Computed values

formula  space group  functional  remark  result
Pb6Se5  C2/m, #12  r2SCAN + spin-orbit coupling  The undoped crystal's own electrons and holes change the coefficient by 10 μV/K or more up to 10²⁰ per cm³ at 300 K, up to 10²¹ at 600 K and up to 10²¹ at 900 K, and the second set's often at heavier doping and lower temperature too. Those values, of which some even have their sign reversed, hang on the overlap, and on giving electrons and holes the same relaxation time. r2SCAN can close a real gap. HSE06 gives these bands no gap  300 K thermoelectric power (TEP) without doping -15 uV/K; 600 K thermoelectric power (TEP) without doping -14 uV/K; 900 K thermoelectric power (TEP) without doping -9 uV/K
rhombohedral PrZnPO  -  r2SCAN + spin-orbit coupling  -  900 K thermoelectric power (TEP) without doping 26 uV/K